Calculated properties

Q: What does HSE06 give for an O vacancy near the interface of Al2O3 on As-terminated GaAs(001) (1.8 Å into the amorphous Al2O3 from interface 1, the upper As-terminated (001) face of GaAs against Al2O3, at a site bonded to 3 Al) (remark: one site in one model; shallow levels aren't counted)?
A: The stable charge state for EF from EV to EC in GaAs is 0.00 e.